We ran DFT-r2SCAN on the (001) surface plane of Ti6C2O (space group P4_2/mnm, no. 136) (13.7 Å thin film) and found that its work function φ is 3.17 eV.